B2GP-PLYP-D3(BJ)//ωB97X-D3(BJ) predicts that the gas-phase dissociative ionization e⁻ + GaH2Me → GaHMe⁺ + H + 2 e⁻ (remark: not checked against measurements) has a thermochemical threshold energy at 0 K of 9.73 eV.

B2GP-PLYP-D3(BJ)//ωB97X-D3(BJ) gives the gas-phase dissociative electron attachment e⁻ + Nb(NtBu)H3 → NbH3⁻ + NtBu (remark: not checked against measurements; the double hybrid and the other functionals disagree) a thermochemical threshold energy at 0 K of 5.13 eV.

ωB97M-V//ωB97X-D3(BJ) gives the gas-phase ion-pair dissociation e⁻ + AlOBr → AlBr⁺ + O⁻ + e⁻ (remark: not checked against measurements) a thermochemical threshold energy at 0 K of 11.83 eV.

CCSD(T)//ωB97X-D3(BJ) gives the TiCl2(NH3) + Cl⁻ channel of DEA to gaseous TiCl3(NH3) (remark: not checked against measurements; some of this molecule's thresholds have a large triples correction) a thermochemical threshold energy at 0 K of 1.06 eV.

B2GP-PLYP-D3(BJ)//ωB97X-D3(BJ) predicts that the gas-phase ion-pair formation e⁻ + GaH2(SiMe3) → GaH(SiMe3)⁺ + H⁻ + e⁻ (remark: not checked against measurements) has a thermochemical threshold energy at 0 K of 8.52 eV.

PBE0-D3(BJ)//ωB97X-D3(BJ) predicts that the gas-phase dissociative electron attachment e⁻ + AcOH → HOCO + CH3⁻ (parent molecule: acetic acid) (remark: not checked against measurements) has a thermochemical threshold energy at 0 K of 4.06 eV.

r²SCAN-D4//ωB97X-D3(BJ) gives the gas-phase dissociative ionization e⁻ + Nb(NtBu)H → NbH + NtBu⁺ (rearranged) + 2 e⁻ (remark: not checked against measurements) a thermochemical threshold energy at 0 K of 11.15 eV.

B2GP-PLYP-D3(BJ)//ωB97X-D3(BJ) gives the gas-phase ion-pair formation e⁻ + Zr(OiPr)3 → Zr(OiPr)2⁺ + OiPr⁻ + e⁻ (remark: not checked against measurements) a thermochemical threshold energy at 0 K of 9.05 eV.

ωB97M-V//ωB97X-D3(BJ) predicts that the gas-phase ion-pair formation e⁻ + SiCl4 → SiCl3⁺ + Cl⁻ + e⁻ (remark: not checked against measurements) has a thermochemical threshold energy at 0 K of 8.91 eV.

ωB97M-V//ωB97X-D3(BJ) predicts that the gas-phase dissociative ionization e⁻ + Zr(OtBu)3 → Zr(OtBu)2⁺ + OtBu + 2 e⁻ (remark: not checked against measurements) has a thermochemical threshold energy at 0 K of 10.77 eV.

ωB97M-V//ωB97X-D3(BJ) predicts that the SnH2I + H⁻ channel of DEA to gaseous SnH3I (remark: not checked against measurements) has a thermochemical threshold energy at 0 K of 2.32 eV.

r²SCAN-D4//ωB97X-D3(BJ) gives the gas-phase dissociative ionization e⁻ + MoCpBr2 → MoBr2 + Cp⁺ + 2 e⁻ (remark: not checked against measurements) a thermochemical threshold energy at 0 K of 11.90 eV.

r²SCAN-D4//ωB97X-D3(BJ) gives the gas-phase dissociative electron attachment e⁻ + InH(OH) → InH⁻ + OH (remark: not checked against measurements) a thermochemical threshold energy at 0 K of 2.11 eV.

ωB97M-V//ωB97X-D3(BJ) predicts that the gas-phase ion-pair dissociation e⁻ + IrS2 → IrS⁺ + S⁻ + e⁻ (remark: not checked against measurements; unsure, as CCSD(T) disagrees; spin-contaminated) has a thermochemical threshold energy at 0 K of 10.48 eV.

PBE0-D3(BJ)//ωB97X-D3(BJ) predicts that the gas-phase dissociative ionization e⁻ + BCl(NMe3) → B(NMe3) + Cl⁺ + 2 e⁻ (remark: not checked against measurements) has a thermochemical threshold energy at 0 K of 17.76 eV.

PBE0-D3(BJ)//ωB97X-D3(BJ) gives the gas-phase dissociative ionization e⁻ + SiF3(OSiMe3) → SiF3 + OSiMe3⁺ (rearranged) + 2 e⁻ (remark: not checked against measurements) a thermochemical threshold energy at 0 K of 12.05 eV.

CCSD(T)//ωB97X-D3(BJ) gives the gas-phase dissociative ionization e⁻ + PMe2(iPr) → PMe2 + iPr⁺ + 2 e⁻ (remark: not checked against measurements) a thermochemical threshold energy at 0 K of 10.37 eV.

CCSD(T)//ωB97X-D3(BJ) gives the gas-phase dissociative ionization e⁻ + SeCl(SMe) → Se(SMe) + Cl⁺ + 2 e⁻ (remark: not checked against measurements) a thermochemical threshold energy at 0 K of 15.24 eV.

r²SCAN-D4//ωB97X-D3(BJ) gives the dissociative (e,2e) reaction of gas-phase MoCl3Br2 leading to neutral MoCl3Br and the Br⁺ ion (remark: not checked against measurements) a thermochemical threshold energy at 0 K of 13.29 eV.

ωB97M-V//ωB97X-D3(BJ) gives the gas-phase ion-pair formation e⁻ + Si(SiMe3)Cl3 → SiCl3⁻ + SiMe3⁺ + e⁻ (remark: not checked against measurements) a thermochemical threshold energy at 0 K of 6.69 eV.

PBE0-D3(BJ)//ωB97X-D3(BJ) predicts that the Mo(O)H + H⁻ channel of DEA to gaseous Mo(O)H2 (remark: not checked against measurements) has a thermochemical threshold energy at 0 K of 2.26 eV.

r²SCAN-D4//ωB97X-D3(BJ) gives the gas-phase ion-pair formation e⁻ + InH2(NMe3) → InH(NMe3)⁺ + H⁻ + e⁻ (remark: not checked against measurements) a thermochemical threshold energy at 0 K of 7.66 eV.

r²SCAN-D4//ωB97X-D3(BJ) predicts that gas-phase OH⁺ formation via e⁻ + RuO2(OH)2 → RuO2(OH) + OH⁺ + 2e⁻ (remark: not checked against measurements) has a thermochemical threshold energy at 0 K of 16.01 eV.

r²SCAN-D4//ωB97X-D3(BJ) gives the gas-phase dissociative ionization e⁻ + MeCN → CH2CN⁺ + H + 2 e⁻ (parent molecule: acetonitrile) a thermochemical threshold energy at 0 K of 14.24 eV.